Sr3Mg4La [P4/mmm], strontium-site sodium (8-fold site), 1/12 substitution | PET-OMAD-S (machine-learned potential) | substitution energy: 0.51 eV
Hf3GeO8 [I-42m], Si substituting for Ge, 1 in 4 | GGA-PBEsol | substitution energy: -2.97 eV
Ga4PAs3 [P-4m2], phosphorus-site sulfur, 1/4 substitution | PET-OMAD-S (machine-learned potential) | substitution energy: -0.28 eV
yttrium disilicide [P6/mmm], yttrium-site silver, 1/8 substitution | LDA (remark: doubtful: it includes the strain energy of another functional's geometry) | substitution energy: 3.85 eV
CsCl-type ScRu, scandium-site zirconium, 1/16 substitution | LAK (remark: doubtful: it includes the strain energy of another functional's geometry) | substitution energy: -0.65 eV
Ca2RuIrSn4 [Amm2], calcium-site hafnium (next to 3 Ir and 10 Sn), 1/8 substitution | GGA-PBEsol | substitution energy: 1.00 eV
Sb4Te3 [R-3m], antimony-site aluminum (6-fold site), 1/16 substitution | GGA-PBEsol | substitution energy: -0.40 eV
Ti4Pd5Zn [P4/mmm], palladium-site nickel (site 3 of 3), 1/20 substitution | PET-OMat-S (machine-learned potential) | substitution energy: 0.60 eV
Zr3InN2 [P63/mmc], P substituting for N, 1 in 12 | LDA (remark: doubtful: it includes the strain energy of another functional's geometry) | substitution energy: 2.75 eV
BaLaTe2 [R-3m], P substituting for Te, 1 in 14 | PET-OMAD-S (machine-learned potential) | substitution energy: 0.16 eV
CsGeBiBr6 [P312], bromine-site sulfur, 1/18 substitution | GGA-PBEsol | substitution energy: 1.65 eV
TiCu3S4 [P-43m], sulfur-site chlorine, 1/16 substitution | r²SCAN | substitution energy: -0.92 eV
Ba4Au3Zn [Pmm2], zinc-site gallium, 1/4 substitution | PET-OMAD-S (machine-learned potential) | substitution energy: -0.37 eV
In4Al2NP5 [Pm], phosphorus-site tin (site 4 of 5), 1/10 substitution | GGA-PBEsol (remark: doubtful) | substitution energy: 1.92 eV
Na2YBiTe4 [P2/m], bismuth-site tin, 1/4 substitution | GGA-PBEsol | substitution energy: 0.36 eV
hexagonal chromium disilicide, silicon-site rhenium, 1/18 substitution | LDA (remark: doubtful: it includes the strain energy of another functional's geometry) | substitution energy: 3.12 eV